Computed values

We ran HSE06 on r2SCAN geometries on an In atom (neighbours O at 2.09, 2.11, 2.12, 2.17 and 2.22 Å; nearest metal In at 3.11 Å; 2.29 Å from the defect) at an O vacancy (charge +1; the missing O was bonded to 2 In and 1 Ga; nearest metals Ga at 1.8 Å, In at 2.3 Å, In at 2.4 Å, Ga at 3.2 Å and In at 3.4 Å) in amorphous InGaZnO4 of low density (5.24 g/cm³) (remark: a learned potential made the glass; this form is never the stable one in HSE06) and found that its atomic s spin population ρs in the PAW sphere is 0.004 electrons, its p-orbital spin population in the atom's PAW sphere is 0.003 electrons and its on-site d spin population (PAW sphere) is 0.003 electrons.